Calculated properties

crystal & case & method & remark & result \\
\hline
BuNH2 adsorbed on hydroxylated monoclinic ZrO2(-111), with 4.5 bridging OH per nm² & associative (non-dissociative) adsorption at 0.75 nm⁻² & rev-vdW-DF2//r2SCAN+rVV10 & not checked against measurements; a bond of the surface opens & E_ads (negative for stable adsorption) -1.41 eV \\
amorphous In2O3 & In atom (bonded to 5 O; to 6 O without the defect; 2.37 Å from the defect) at an O vacancy holding one H (charge +1; as H on metal; the missing O was bonded to 4 In; nearest metals In at 2.0 Å, In at 2.1 Å, In at 2.4 Å, In at 2.4 Å and In at 3.7 Å) & LAK on r2SCAN geometries & such values missed their lab check, which had only other elements; a learned potential made the glass & ¹¹⁵In NMR quadrupolar coupling parameter C_Q -120 MHz \\
Rh(acac)(cod) adsorbed on Rh(111) precovered with 2.5 CH3 per nm² & 1.57 nm² cell, acac: acetylacetonate, cod: 1,5-cyclooctadiene & rev-vdW-DF2 & this method missed its lab check on clean surfaces; the layer rearranges into a higher form than its reference, and a lower one may exist; the search may have missed a lower arrangement of the layer & adsorption energy (negative values indicate binding) -2.51 eV; E_ads − E_ads(clean surface), positive if weaker 0.17 eV \\
t-Hf0.5Zr0.5O2 (100) slab in vacuum (P42/nmc, 16 cation layers) & indexing cell: 3.6 × 3.6 × 5.2 Å, cation order: alternating Hf/Zr planes, adsorbates: none & r2SCAN on r2SCAN+rVV10 geometries & not checked against measurements & surface energy per unit area (mean of both faces) 1.4 J/m2; energy with respect to the bulk monoclinic (P21/c) phase 317.0 meV per cation; energy of the uncleaved crystal above the bulk monoclinic phase (space group P21/c) 113.7 meV per cation; abs(E_vac(top face) − E_vac(bottom face)) 0.00 eV \\
reaction Ru(Me-amd)(CO)2* → Ru(Me-amd)(CO)* + CO* on Ru(10-15) & Me-amd: N,N'-dimethylacetamidinate & optB88-vdW//rev-vdW-DF2 & this method puts whole depositions too far uphill & ΔEr (each adsorbed species calculated separately) -0.10 eV \\
β-Si3N4(0001) with 6.0 NH2/nm² and 6.0 NH/nm² & band of the scissor of NH2 bonded to Si (3 modes per cell) at the reacting site before the step N-H* + Hf(OMe)4 → N-Hf(OMe)3* + MeOH, 1.5 nm² supercell & GGA-PBEsol & not checked against measurements; rough, from few k-points & absolute IR intensity A per cell (E ∥ surface, both directions summed) 27 km/mol \\
p-OSG (SiCOH) with 2 CH3 per 3 Si (cell composition Si27C18O45H54) & one N2 molecule, lowest-energy site in one cell, centered 2.96 Å from the nearest atom of the pristine glass, shortest contact N–H 2.82 Å & r2SCAN on r2SCAN+rVV10 geometries & not checked against measurements; the glass is a bond-switching model & solution energy (relative to the free gas, negative if bound) -0.06 eV \\
reaction MoH2(Cp)* → MoH2* + (Cp)* on Mo(110) & - & harmonic transition-state theory on r2SCAN+rVV10//rev-vdW-DF2 & the same calculation in rev-vdW-DF2 missed its lab check on barriers & decadic logarithm of the forward rate coefficient in s⁻¹ at 200 °C 9.2; decadic logarithm of the forward rate coefficient in s⁻¹ at 300 °C 9.8; decadic logarithm of the forward rate coefficient in s⁻¹ at 400 °C 10.2; lg(k_rev/s⁻¹) at 300 °C, site-normalised, unit coverages 10.3 \\
aqueous-phase ligand exchange [Cu(H2O)4]⁺ + SO4²⁻ → [Cu(SO4)(H2O)2]⁻ + 2 H2O & ligand, in any protonation state: sulfate & ωB97M-V/SMD//B3LYP-D4 with 12 explicit outer waters & this method missed its lab check; the method's mean absolute error on like measurements is 1.8 log units & base-10 logarithm of the binding constant K at 25 °C 2.3; standard free energy of reaction (ΔG°_r, 25 °C) -13.3 kJ mol⁻¹ \\
neutral loss of CO on electron ionization of gaseous Rh(CO)2 (products: Rh(CO)⁺ + CO + 2 e⁻) & - & PBE0-D3(BJ)//ωB97X-D3(BJ) & not checked against measurements & 0 K thermochemical limit for the reaction 9.45 eV \\
N dangling bond (backed by two Si) near the interface of nitrided SiO2 on Si0.75Ge0.25(110) strained to Si & 0.2 Å into the Si0.75Ge0.25 from interface 2, Fermi level at the VBM of Si0.75Ge0.25, against H2 molecules & HSE & one site in one model; not checked against measurements & formation energy relative to the H-passivated site (q = -1) 2.28 eV \\
(211) twin boundary in rutile TiO2 & - & GGA-PBEsol & not checked against measurements; may depend on the cell's size & W_sep (work of separation) 1.52 J/m2 \\
Al2O3 (amorphous, 7.2 surface F per nm²) & surface Al atom (bonded to F and 3 O, and to Cl of the adsorbate; 3.5 Å below the adsorbate-free surface's top heavy atom) beside intact adsorbed TaCl5, adsorbate coverage of 0.90 per nm² & r2SCAN+rVV10 & one small patch, and a learned potential made the glass; the surface is metastable, as it has a lower form; a bond of the surface opens & r(Al-F) 1.77 Å; d_min(Al–O) 1.79 Å; longest Al–O bond length 1.87 Å; Al–Cl bond length to the adsorbate 2.31 Å \\
NH adsorbed on amorphous SiO2 with 4.1 OH per nm² & coverage 0.69 per nm², intact & r2SCAN+rVV10 & this method missed its lab check; one small patch, and a learned potential made the glass; the surface is metastable, as it has a lower form; at best metastable, as a reacted form is lower in r2SCAN+rVV10 & E_ads (negative for stable adsorption) -0.38 eV \\
cubic scandia & Li hopping between interstitial positions, path: the lowest for long-range travel, charge +1 & HSE & a rival form or path lies close; not checked against measurements & activation volume for migration (positive when the barrier increases with pressure) 0.0 Å³; strain derivative of the migration barrier for biaxial strain in the (001) plane (tensile positive), minimum over orientations -6 meV/%; highest slope of migration energy vs. tensile biaxial strain in the (001) plane among hop orientations 6 meV/%; smallest signed change in migration barrier per unit tensile strain over all orientations, uniaxial stress along [110] -36 meV/%; maximum strain derivative of the migration barrier over orientations, uniaxial stress along [110] (tensile strain positive) 41 meV/% \\
reaction TiNF* + H* → TiN* + HF* on N/Ti-terminated TiN(100) & - & harmonic transition-state theory on optB88-vdW//rev-vdW-DF2 & the same calculation in rev-vdW-DF2 missed its lab check on barriers; freeing the products takes more than this barrier; a reactant or product has no intact minimum & log10 of the forward rate coefficient in s⁻¹ per surface site at 200 °C, for unit coverages of the reactants -9.7; log10 of the forward rate coefficient in s⁻¹ per surface site at 300 °C, for unit coverages of the reactants -5.8; log10 of the forward rate coefficient in s⁻¹ per surface site at 400 °C, for unit coverages of the reactants -3.0 \\